Computed values

InGa3Te3Se in P3m1, no. 156, -0.75% (0001) biaxial strain / r²SCAN+D3(BJ) / unit-cell parameter a 4.028 Å / c-axis lattice parameter 17.05 Å / mass per unit volume 5.446 g cm⁻³ / average nearest-neighbor distance ⟨dNN⟩ 2.583 Å / minimum first-shell distance around Se 2.645 Å / maximum first-shell Se–neighbour separation r_max 2.645 Å
Mn2GeTe4 in I-42m, no. 121 / r²SCAN (remark: doubtful: it relaxed to a cell whose proportions differ from the given one's by over 8%) / direction-averaged hole mass mh (harmonic mean) 0.874 m₀ / G_Hill 10.86 GPa / Hill-averaged Young's modulus 28.46 GPa / maximum site-projected spin moment 4.407 μB / Voigt-Reuss-Hill Poisson ratio ν_VRH 0.310
V6C3N in R3, no. 146 / MACE-MPA-0 (machine-learned potential) / C44 136.9 GPa / Voigt-Reuss-Hill Poisson ratio ν_VRH 0.322 / aggregate compressional wave velocity VP 8.772 km s⁻¹ / aggregate shear-wave velocity VS 4.491 km s⁻¹ / Debye temperature ΘD from the average sound velocity 692.1 K
Zr3VN2 (zirconium vanadium nitride) in Amm2, no. 38 / PET-MAD-S 1.6 (machine-learned potential) / lowest zone-centre optic mode frequency (negative when imaginary) -45.80 cm⁻¹
InGeCrF6 in P3, -1.5% uniaxial strain along [11-20] / r²SCAN+rVV10 (remark: doubtful) / net magnetization 0.3 Bohr magnetons per atom
Hg2Zn4S3Se3 in P3m1, no. 156, uniaxial strain ε = -1% along [0001] / PET-OMAD-S (machine-learned potential) / atomic volume 23 Å3/atom
beta-zirconium monosilicide in Cmcm, no. 63 / r²SCAN+SOC / electronic density of states near the Fermi level (within about 0.2 eV) 0.270 states/eV per atom
MgRh2In intermetallic in Fm-3m, no. 225 / MACE-MPA-0 (machine-learned potential) / lowest zone-centre optic mode frequency (negative when imaginary) 146.7 cm⁻¹
RbCdP in P4/nmm / TM / ΔHf -0.4 eV per atom
Li2Mg2TlGaO6 in C2 / DD-r²SCANH / calculated band-gap energy 4.2 eV
Sn3TeS3Se2 in P3m1, no. 156 / r²SCAN+D3(BJ) / electronic density of states near the Fermi level (within about 0.2 eV) 0.139 states/eV per atom
CaNb2Ir2 intermetallic in I4/mmm, no. 139 / r²SCAN / out-of-plane (c-axis) ρλ product 13.36 10⁻¹⁶ Ω m²
MgLaPd2Ge in I-4m2 / LDA / electronic density of states near the Fermi level (within about 0.2 eV) 0.651 states/eV per atom
Ce3InN (cerium indium nitride) in Pm-3m, no. 221 / PBEsol+SOC / electronic density of states near the Fermi level (within about 0.2 eV) 2.260 states/eV per atom / maximum site-projected spin moment 0.540 μB / magnitude of the largest atomic orbital magnetic moment 0.303 μB
MoSi2-type Au2Al in I4/mmm, +1.6% uniaxial strain along [110] / EAM (force field) (remark: without LO-TO splitting) / highest phonon wavenumber at q = 0 (without LO–TO splitting) 229 cm⁻¹
GaAl3P3Sb in P3m1, no. 156 / r²SCAN / ΔHf -0.5 eV per atom